First-principles data

| crystal | case | theory | remark | result |
|---|---|---|---|---|
| non-crystalline In-Zn oxide of metal composition In:Zn = 1:2 | In atom (bonded to 6 O at 2.16 to 2.51 Å), defect-free, melt-quenched sample 3 | r2SCAN with semicore states | such values missed their lab check, which had only other elements; a learned potential made the glass | QCC C_Q for In-115 196 MHz |
| SiO2 on Si(110) | Si dangling bond (backed by three Si, a centre of the Pb family) near the interface, 0.7 Å into the Si from interface 2, total charge 0, reaction: Si• + H2 → Si-H + H | HISS | one path at one site in one model; the bonds that change differ from those named; the same calculation in HSE06 missed its lab check | reaction energy from isolated reactants to isolated products 1.10 eV |